Computed values

transition-state theory on HSE06-D3(BJ)//r2SCAN+rVV10 gives the reaction MoO2Cl2 → MoO2Cl* + Cl* on amorphous WO3 with 4.1 OH per nm² (a model of tungsten's native oxide) (1.46 nm² cell, gas at 10 Pa) (remark: r2SCAN+rVV10 missed its lab check on sticking probabilities; one patch of a glass that a learned potential made; the saddle may be that of another motion; with estimated vibrations) a log10 of the rate constant of the reaction from the adsorbed state in s⁻¹ (250 °C) of 8.3.